Computed values

| crystal | symmetry | system | theory | remark | result |
|---|---|---|---|---|---|
| bare (0001) face of ruthenium | - | reaction HfCp(NMe2)3 → C11H22HfN3* + H* (by C-H scission; HfCp(NMe2)3 = (cyclopentadienyl)tris(dimethylamido)hafnium) at a full inhibitor layer of N,N-dimethylaniline (bound by PhNMe2 → C8H10N* + ½ H2; 1.9 per nm²), 1.57 nm² cell | r2SCAN+rVV10 | not checked against measurements; a product has no bond to the surface, and might desorb | reaction energy from the separated reactants to the adsorbed products 0.03 eV |
| the aqueous cleavage of the Si-O bond of Si(CH3)3-OSi(OH)3 (a cluster model of a silylated oxide or low-k film) by HF2⁻ with NH4⁺ | - | 3 further explicit waters, etchant at 1 mol/L, its parts already together, direct path with no adduct | ωB97M-V/SMD//B3LYP-D4 | this method missed its lab check; the change with temperature is unreliable | ΔG‡(80 °C, largest rise from reactants or any earlier minimum) 86.4 kJ mol⁻¹; log10 of the pseudo-first-order Eyring rate constant per bond in s⁻¹ at 80 °C and 1 mol/L preassociated etchant 0.1 |
| gaseous SeH(CF3) | - | name: hydrido(trifluoromethyl)selenium | CCSD(T)//ωB97X-D3(BJ) | not checked against measurements | adiabatic ionization energy (AIE) 10.03 eV; EA_ad 0.15 eV; VDE of the anion 1.88 eV |
| Mo | #229 | in shear on (001) along [100], other stresses relaxed | DFT (r2SCAN) | - | interatomic distance of the Mo-Mo neighbours stretched most by the load at 0% strain in shear 2.729 Å; interatomic distance of the Mo-Mo neighbours stretched most by the load at 1.4% strain in shear 2.742 Å; interatomic distance of the Mo-Mo neighbours stretched most by the load at 3.5% strain in shear 2.762 Å; interatomic distance of the Mo-Mo neighbours stretched most by the load at 7% strain in shear 2.796 Å; interatomic distance of the Mo-Mo neighbours stretched most by the load at 10.5% strain in shear 2.832 Å; interatomic distance of the Mo-Mo neighbours stretched most by the load at 14% strain in shear 2.870 Å |
| unsupported 12-cation-layer HfO₂ (112) slab cleaved from the tetragonal P42/nmc phase | - | indexed on a 3.6 × 3.6 × 5.2 Å cell, bare, held to its symmetry | one-shot HSE06 on r2SCAN+rVV10 orbitals and geometries | not checked against measurements; keeps its phase only while its symmetry is held | surface energy σ (mean of both faces) 1.70 J/m2; E_rel (reference: bulk monoclinic P21/c) 476.4 meV per cation |
| the gas-phase dissociative electron attachment e⁻ + Se(CF3)2 → Se(CF3) + CF3⁻ | - | - | PBE0-D3(BJ)//ωB97X-D3(BJ) | not checked against measurements | E_th (thermochemical, 0 K) 1.09 eV |
| gaseous CF2Br | - | name: bromodifluoromethyl radical | ωB97M-V without VV10//ωB97X-D3(BJ) | not checked against measurements | mean electronic polarisability at zero frequency 5.67 Å³ |
| aqueous oxidation of the Si-Si bond of Si(SiH3)(OH)2-SiH3 (a cluster model of silicon) by peracetic acid with HF | - | 3 further explicit waters, etchant at 1 mol/L, its parts already together, multistep oxidation | ωB97M-V/C-PCM//B3LYP-D4 | this method missed its lab check | ΔG of the reactant complex vs. separated reactants (25 °C) 12.3 kJ mol⁻¹; ΔG_TS1 referenced to the separate reactants (Si–O bond making and H transfer, T = 25 °C) 70.4 kJ mol⁻¹; G_rel of the intermediate (adduct, 25 °C, separated reactants as reference) 67.1 kJ mol⁻¹; ΔG(TS2) vs. separated reactants (Si–O forming, Si–Si and O–O breaking, 3 H transfers, 25 °C) 83.3 kJ mol⁻¹; Gibbs free energy of the product complex relative to the separated reactants at 25 °C -541.3 kJ mol⁻¹ |
| Si-doped anatase TiO₂ (3 Si replacing Ti per 8 f.u.) | - | one quasi-random cell, stress-free, space group P2, the ideal anatase cell's axes a ≤ b | DFT-LDA | the same calculation in r2SCAN+rVV10 missed its lab check | soft-mode frequency along the a axis 359 1/cm; soft phonon frequency for polarization along b 359 1/cm; soft-mode frequency (E ∥ c) 227 1/cm; soft-mode fraction of the ionic dielectric tensor component ε_ion,aa 0.12; ratio of the soft-mode dielectric strength to the ionic permittivity along b 0.12; soft-mode fraction of the ionic dielectric constant along c 0.17 |
| amorphous InGaZnO₄ with a low mass density of 5.24 g cm⁻³ | - | In atom (bonded to 5 O; to 4 O without the defect; 3.94 Å from the defect) at an O vacancy holding one H (charge -1; as H on metal; the missing O was bonded to 1 In and 2 Zn; nearest metals In at 1.7 Å, Zn at 1.8 Å, Zn at 1.9 Å, Zn at 2.5 Å and Zn at 3.2 Å) | HSE06 on r2SCAN geometries | such values missed their lab check, which had only other elements; a learned potential made the glass; metals trap two of the electrons, and in HSE06 such forms are almost never as stable as charge +1; the sign means little, as η is near 1 | ¹¹⁵In NMR quadrupolar coupling parameter C_Q -201 MHz |
| Mg-V co-doped wurtzite AlN with 33.3% Mg and 16.7% V on the cation sites | - | stress-free, one quasi-random Al24Mg16V8N48 cell | DFT (r2SCAN) | not checked against measurements | unit-cell parameter a 3.216 Å; lattice parameter c 5.030 Å |
| the gas-phase protolysis Rh(CH2CHCH2)3 + CH3OH → Rh(CH2CHCH2)2(CH3O) + CH3CHCH2 | - | - | transition-state theory with Eckart tunneling on PBE0-D3(BJ)//ωB97X-D3(BJ) | the same calculation in ωB97M-V missed its lab check on rates | common logarithm of the high-pressure limiting rate coefficient in cm³ molecule⁻¹ s⁻¹ at 100 °C -21.9; common logarithm of the high-pressure limiting rate coefficient in cm³ molecule⁻¹ s⁻¹ at 200 °C -20.5; common logarithm of the high-pressure limiting rate coefficient in cm³ molecule⁻¹ s⁻¹ at 300 °C -19.5; common logarithm of the high-pressure limiting rate coefficient in cm³ molecule⁻¹ s⁻¹ at 400 °C -18.7 |
| gaseous Ru(C2H4) | - | name: (ethylene)ruthenium | ωB97M-V//ωB97X-D3(BJ) | spin-contaminated | ΔE_relax (anion, neutral geometry → anion geometry) 0.00 eV |
| α-cristobalite SiO₂(101) with 4.9 Q³ silanols/nm² | - | Cl atom (in Cl4Mo; bonded to Mo; accepting 2 H bonds from O; one of 2 alike) of the adsorbed product of the step O-H* + MoCl5 → O-MoCl4* + HCl, coverage 0.61 per nm² | r2SCAN+rVV10 | the product may have lower forms | Cl–Mo bond length 2.39 Å; minimum H···A hydrogen-bond distance with this atom as acceptor A and O as donor 2.28 Å; height above the topmost non-hydrogen atom of the adsorbate-free surface 1.9 Å |
| C2H4 adsorbed on Al-terminated RuAl(100) | - | - | RPBE//rev-vdW-DF2 | the same calculation in rev-vdW-DF2 missed its lab check on binding energies | ΔG of adsorption at 200 °C and a pressure of 10 Pa, harmonic adsorbate model 0.69 eV; ΔG of adsorption at 300 °C and a pressure of 10 Pa, harmonic adsorbate model 0.94 eV; ΔG of adsorption at 400 °C and a pressure of 10 Pa, harmonic adsorbate model 1.18 eV |
| amorphous TiO2 with 4.1 OH per nm² | - | reaction [C5H5N]H* + Ru(EtCp)2 → [C5H5N]Ru(EtCp)* + EtCpH (Ru(EtCp)2 = bis(ethylcyclopentadienyl)ruthenium) at a full inhibitor layer of pyridine (bound by pyridine + H* → C5H6N*; 1.4 per nm²), less one molecule per cell,, 1.46 nm² cell, gas at 10 Pa | transition-state theory on optB88-vdW//r2SCAN+rVV10 | not checked against measurements; one patch of a glass that a learned potential made; with estimated vibrations | log10(k/s⁻¹) from the adsorbed state at 250 °C -5.6 |
| bare (1̄11) surface of monoclinic ZrO₂ | - | surface Zr atom (bonded to 6 O, and to Cl of the adsorbate; 1.4 Å below the adsorbate-free surface's top heavy atom; one of 2 alike) beside reacted AlCl3 (split into AlCl2 (on O and Zr) and Cl (on Zr)), coverage 0.75 per nm² | r2SCAN ΔSCF on r2SCAN+rVV10 geometries | its lab check passed, but had no case like this; other products may be lower; less sure for a transition metal in a compound | ΔBE(Zr 3d5/2) vs. the substrate peak 0.01 eV; Zr 3d5/2 XPS shift due to initial-state effects, measured from the substrate's own peak -0.03 eV; core-hole screening contribution to the Zr 3d5/2 BE shift relative to the substrate signal 0.04 eV |
| reaction Rh(EtCp)(chd)* + O* → Rh(cyclo[CH2CHCHCHCHCH])(EtCp)* + OH* on Rh(211) | - | chd: 1,3-cyclohexadiene | harmonic transition-state theory on rev-vdW-DF2 | this method missed its lab check on barriers; a bond is so stretched that an adsorbate may be little more than its pieces; the barrier may be too low, as DFT didn't follow the whole path; a much lower path may exist | log10 of the backward rate constant in site⁻¹ s⁻¹ at 300 °C and unit coverages -17.4 |
| polar orthorhombic ZrO₂ (space group 29) with a cation-site Ti fraction of 6.25% | - | stress-free, one quasi-random Zr30Ti2O64 cell, lowest unconstrained path found for polarization reversal in 32 formula units | DFT (PBEsol) | not checked against measurements; the saddle is unconfirmed | transition-state energy for polarization switching, relative to the initial polar state 30.2 meV per formula unit |
| gas-phase electron-impact dissociative ionization IrCl(CO)₃ + e⁻ → Cl⁺ + Ir(CO)₃ + 2e⁻ | - | - | B2GP-PLYP-D3(BJ)//ωB97X-D3(BJ) | not checked against measurements | E_th (thermochemical, 0 K) 16.86 eV |
| the gas-phase ion-pair formation e⁻ + SiH2(CF3) → SiH2⁺ + CF3⁻ + e⁻ | - | - | ωB97M-V//ωB97X-D3(BJ) | not checked against measurements | E_th (thermochemical, 0 K) 9.77 eV |
| first intermediate in the aqueous cleavage of the Si-N bond of SiF3-N(SiH3)2 (a cluster model of silicon nitride) by water | - | 3 further explicit waters, in pure water, associative path; at this point: adduct | B3LYP-D4/C-PCM | - | internuclear distance of the scissile Si–N bond to the leaving group 1.740 Å; new-bond length d(Si–O) 1.692 Å; angle between the newly formed bond and the leaving-group bond 122 degrees |
| Ga-Zn-O in the amorphous phase (Ga:Zn at. ratio 1:1) | - | Ga atom (neighbours O at 1.78, 1.84 and 1.87 Å; nearest metal Zn at 2.71 Å; 1.93 Å from the defect) with the most spin in its sphere at an O vacancy holding two H (charge +1; as H2; the missing O was bonded to 2 Ga and 2 Zn; nearest metals Ga at 1.9 Å, Zn at 2.4 Å, Zn at 3.0 Å, Zn at 3.0 Å and Ga at 3.1 Å) | LAK on r2SCAN geometries | a learned potential made the glass; this form is never the stable one in HSE06 | integrated s spin density within the atom's PAW sphere 0.070 electrons; p component of the local spin magnetization in the PAW sphere 0.077 electrons; d-projected spin population within the atomic PAW sphere 0.013 electrons |
| alpha-Al₂O₃ | - | substitutional Co impurity at the Al site (CoAl), charge -1, 3 unpaired electrons | r2SCAN + T-matrix | not checked against measurements; the defect's scattering is probably a little low; a weak resonance can come from the cell's size; leaves out scattering by the defect's spin or reorientation | phonon frequency at the scattering resonance 5.3 THz |
| Ca-Hf co-doped wurtzite AlN with 8.33% Ca and 8.33% Hf on the cation sites | - | (0001) film at +2% biaxial strain, one quasi-random Al40Ca4Hf4N48 cell | DFT-LDA | not checked against measurements | c-axis longitudinal speed of sound under open-circuit conditions 8.34 km s⁻¹ |
| native molybdenum oxide, modeled as amorphous MoO₃ with 4.1 OH groups per nm², compared with amorphous SiO₂ with 4.1 OH groups per nm² | - | initial uptake of bis(acetylacetonato)dicarbonylruthenium with no inhibitor, precursor at 10 Pa | transition-state theory on HSE06-D3(BJ)//r2SCAN+rVV10 (no better than guessing on published processes) | r2SCAN+rVV10 missed its lab check on sticking probabilities; first steps on ideal surfaces, not a film's selectivity; one patch of a glass that a learned potential made; the limits are for a further step that takes 1 s or no time; the slab has a lower form; this approach missed its lab check on selectivity; uptake on SiO2 is rough; uptake on oxidised Mo is rough | lower bound on log10 of the oxidized Mo:SiO₂ uptake-rate ratio at 150 °C -1.9; upper limit of lg(R_Mo,ox/R_SiO₂) at T = 150 °C 5.0 |
| dissociative attachment process e + IrF₃Cl → Cl + IrF₃⁻ in the gas phase | - | - | ωB97M-V//ωB97X-D3(BJ) | not checked against measurements; a ground state's spin is unsure | E_th (thermochemical, 0 K) -0.17 eV |
| gas-phase dissociation MeCH=NH → CH3CNH + H | - | parent molecule: ethanimine | PBE0-D3(BJ)//ωB97X-D3(BJ) | not checked against measurements | bond dissociation energy at 0 K 3.89 eV |
| polar orthorhombic (Pca21) Hf0.5Zr0.5O2 with Ce on 6.25% of the cation sites | - | stress-free, one quasi-random Hf15Zr15Ce2O64 cell, uniform polarization reversal with the polar and spacer layers swapping roles | r2SCAN+rVV10 | this method missed its lab check; another path to the same state is lower; real films switch at far lower fields | intrinsic E_c from the steepest slope of the path (forward) 15.7 MV/cm; E_c (intrinsic, max. path slope, backward) 15.7 MV/cm |
| zinc-blende AlP | F-43m | interstitial Ru | hybrid DFT (HSE06) | a lower state may be missing; less sure for a partly filled d or f shell; a charge may not be stable; this method missed its lab check | trap level E_t − E_v (2−/0) 2.17 eV; trap depth E_c − E_t (2−/0) 0.11 eV |
| the reaction NH2* → NH* + H* on Ni/Si-terminated NiSi(010) (axes b < a < c) | - | - | rev-vdW-DF2 | not checked against measurements | energy change of the surface reaction, each species adsorbed on its own -0.29 eV |
| third transition state in the aqueous cleavage of the Si-Si bond of SiH(SiH3)(OH)-SiH3 (a cluster model of silicon) by F⁻ | - | 3 further explicit waters, etchant at 1 mol/L, associative path; at this point: H transfer | ωB97M-V/SMD//B3LYP-D4 | - | IAO net charge q(Si) of the central atom 1.26 e; IAO partial charge of the leaving silicon atom -0.09 e |